Calculated properties

Compound	System	Functional	Remark	IP [eV]
GST124 (GeSb2Te4)	2D sheet	GGA-PBEsol	doubtful	4.5
Hf4Se4TeS3	sheet	r²SCAN	doubtful	5.7
HfZrSn4S12	2D sheet	PBE0@PBE	-	7.6
InSbSeTe2	2D sheet	r²SCAN	doubtful	5.0